Computed values

With r2SCAN+rVV10, we obtain for a surface O atom (bonded to H and 2 Ti; 0.8 Å below the adsorbate-free surface's top heavy atom) beside intact adsorbed BuPO3H2 on OH-terminated anatase TiO2(001) (4.7 terminal OH nm⁻²) (0.78 nm⁻² coverage) (remark: the real surface's full reconstruction is left out) an O-H bond distance of 0.97 Å, a shortest O–Ti bond length of 1.91 Å and a max. O-Ti bond distance of 2.59 Å.
With r2SCAN+rVV10, we obtain for an O atom (in C2H7O3Si; bonded to H and Si; donating an H bond to O) of the adsorbed product of the step O-Si(OMe)3* + H2O → O-Si(OH)(OMe)2* + MeOH (earlier: Si(OMe)4 binds at O-H and loses OMe as MeOH) on amorphous SiO2 with 4.1 OH per nm² (coverage 0.69 per nm²) (remark: one small patch, and a learned potential made the glass; the surface is metastable, as it has a lower form; the product may have lower forms) an O-H bond distance of 0.97 Å, an O-Si bond distance of 1.61 Å, a length of the hydrogen bond donated to oxygen, measured between H and the acceptor of 1.86 Å and a height above the topmost non-hydrogen atom of the adsorbate-free surface of 1.1 Å.
With r2SCAN+rVV10, we obtain for a surface O atom (bonded to H and Zr, and to Si of the adsorbate; 0.4 Å above the adsorbate-free surface's top heavy atom) beside intact adsorbed SiF4 on (-111)-oriented monoclinic ZrO2 after surface hydroxylation (4.5 × 10¹⁴ OH/cm² in bridging sites) (0.75 nm⁻² coverage) (remark: a bond of the surface opens) an O-H bond distance of 0.96 Å, an O-Zr bond distance of 2.16 Å and a surface–adsorbate O–Si bond length of 1.80 Å.
Calculations on O on P's site next to interstitial H in zinc-blende InP (F-43m) (charge +2, Cs symmetry) with PBEsol at r2SCAN's lattice (remark: the structure may be metastable in r2SCAN) yield a d(O–H) at the defect (64-atom host supercell, 1 k-point) of 0.987 Å.
Calculations on a surface O atom (bonded to H and 3 Mg, and to C of the adsorbate; donating an H bond to O; 0.3 Å above the adsorbate-free surface's top heavy atom) beside intact adsorbed CF2 on hydroxylated (111) surface of MgO with a bridging OH coverage of 13.1 nm⁻² (1.09 nm⁻² coverage) with r2SCAN+rVV10 (remark: at best metastable, as a reacted form is lower) yield an O-H bond distance of 0.99 Å, a shortest O–Mg bond length of 2.21 Å, a max. O-Mg bond distance of 2.41 Å, a surface–adsorbate O–C bond length of 1.49 Å and a length of the hydrogen bond donated to oxygen, measured between H and the acceptor of 1.93 Å.
Calculations on an O atom (bonded to H and O, and to Si of the surface) of intact adsorbed H2O2 on bare β-Si3N4(0001) (coverage 0.67 per nm²) with r2SCAN+rVV10 (remark: the surface is metastable, as it has a lower form; at best metastable, as a reacted form is lower) yield an O-H bond distance of 0.98 Å, an O-O bond distance of 1.45 Å, a length of the O-Si bond to the substrate of 1.81 Å and a height above the topmost non-hydrogen atom of the adsorbate-free surface of 1.2 Å.
Calculations on an O atom (in C6H17HfN2O; bonded to H and Hf; accepting 2 H bonds from O) of the adsorbed product of the step O-Hf(NEtMe)3* + H2O → O-Hf(NEtMe)2(OH)* + HNEtMe (earlier: Hf(NEtMe)4 binds at O-H and loses NEtMe as HNEtMe) on amorphous Ta2O5 with 4.7 OH per nm² (coverage 0.79 per nm²) with r2SCAN+rVV10 (remark: one small patch, and a learned potential made the glass; the surface is metastable, as it has a lower form; the product may have lower forms) yield an O-H bond distance of 0.96 Å, an O-Hf bond distance of 2.06 Å, a closest H···acceptor contact distance in hydrogen bonds received from O–H groups of 1.77 Å and a height above the topmost non-hydrogen atom of the adsorbate-free surface of 0.3 Å.
Calculations on an O atom (in OH; bonded to H, and to Ga of the surface) of the adsorbed product of the step H2O → OH* + H* (H2O dissociates at a bond to H) on clean GaAs(110) slab (0.74 nm⁻² coverage) with r2SCAN+rVV10 (remark: the product may have lower forms) yield an O-H bond distance of 0.96 Å, a length of the O-Ga bond to the substrate of 1.80 Å and a height above the topmost non-hydrogen atom of the adsorbate-free surface of 1.3 Å.
With r2SCAN+rVV10, we obtain for an O atom (in OH; bonded to H, and to Ge of the surface) of the adsorbed product of the step H2O → OH* + H* (H2O dissociates at a bond to H) on adsorbate-free Ge(100) with buckled Ge-Ge dimers in a p(2×2) arrangement (0.78 nm⁻² coverage) (remark: the product may have lower forms) an O-H bond distance of 0.96 Å, a length of the O-Ge bond to the substrate of 1.80 Å and a height above the topmost non-hydrogen atom of the adsorbate-free surface of 1.2 Å.
With r2SCAN+rVV10, we obtain for a surface O atom (bonded to 2 H and In; donating 2 H bonds to O; 0.9 Å above the adsorbate-free surface's top heavy atom) beside reacted HCOOH (split into CHO2 (on In) and H (on O)) on hydroxylated bixbyite In2O3(111), with 3.4 bridging OH per nm² (coverage 0.56 per nm²) (remark: other products may be lower) an O-H bond distance of 0.98 Å, an O-In bond distance of 2.32 Å and a shortest H···acceptor distance for H-bonds donated to O of 1.75 Å.